Calculated properties

[one-shot HSE06 on r2SCAN+rVV10 orbitals and geometries] Pca2_1 Hf0.5Zr0.5O2 (101) slab in vacuum (8 cation layers), polarization along the c axis, alternating Hf/Zr layers, coverage of 3 HCl per 37 Å² on each surface (remark: not checked against measurements; it may have no barrier to the lower form; sensitive to the arrangement of H; only metastable; the k-mesh can miss a band edge): ionisation energy (polarization's positive face) = 7.71 eV, ionisation energy (polarization's negative face) = 8.20 eV, electron affinity (polarization's positive face) = 3.84 eV, electron affinity (polarization's negative face) = 4.33 eV, calculated band gap (counting any surface states) = 3.87 eV